DFT results

CrRh4 [I4/m], +0.5% uniaxial strain along [100] | AM05+SOC | DOS near EF (about ±0.2 eV) 1.134 states/eV per atom | maximum local spin moment 1.929 μ_B | maximum absolute site-resolved orbital moment m_orb 0.017 μ_B
MgYIr2Ge2 [P-3m1] | BLYP | DOS near EF (about ±0.2 eV) 0.465 states/eV per atom
Sr2Fe2OS2H2 [I4/mmm] | r²SCAN | DOS near EF (about ±0.2 eV) 0.248 states/eV per atom | electron spin polarization in an energy window around EF -99.65 % | maximum local spin moment 3.428 μ_B
dititanium carbide (Ti2C) [P-31m] | WC | DOS near EF (about ±0.2 eV) 1.026 states/eV per atom
TiNbRh4Al2 [Pmm2] | GAM (remark: doubtful: the average over energy may be far from the value at the Fermi level itself, and can even change the other way) | DOS near EF (about ±0.2 eV) 0.741 states/eV per atom
MgTi2Rh [P4mm], at 6 GPa | PBEsol | DOS near EF (about ±0.2 eV) 0.446 states/eV per atom | Fermi velocity averaged over the Fermi surface 3.654 10⁵ m/s
Ti2NbTe2 [I4/mmm], on the lattice of Hf2NbTe2 | rVV10 | DOS near EF (about ±0.2 eV) 0.731 states/eV per atom
ZrTaC2 [R-3m] | HSE06 | DOS near EF (about ±0.2 eV) 0.233 states/eV per atom | Fermi velocity averaged over the Fermi surface 8.815 10⁵ m/s
ordered Hf0.5Ti0.5Ge0.5Si1.5 [C2] | PBEsol | DOS near EF (about ±0.2 eV) 0.336 states/eV per atom | VRH shear modulus G 103.5 GPa | modulus of elasticity (Hill average) 249.9 GPa | direction-averaged Drude plasma frequency 5.323 eV | direction-averaged ρλ 12.54 10⁻¹⁶ Ω m² | ν (Hill average) 0.207
TaMo3C2N2 [P3m1] | rev-vdW-DF2 | DOS near EF (about ±0.2 eV) 0.308 states/eV per atom
TiIr2Ga [P4/mmm] | r²SCAN | DOS near EF (about ±0.2 eV) 0.415 states/eV per atom | Fermi velocity averaged over the Fermi surface 6.163 10⁵ m/s | direction-averaged Drude plasma frequency 5.994 eV | basal-plane Drude plasma energy ħω_p 5.544 eV | Drude plasma energy ħω_p along the c axis 6.805 eV | direction-averaged ρλ 10.80 10⁻¹⁶ Ω m²
Y2CuTe [R3m] | rev-vdW-DF2 | DOS near EF (about ±0.2 eV) 0.812 states/eV per atom | Fermi velocity averaged over the Fermi surface 2.708 10⁵ m/s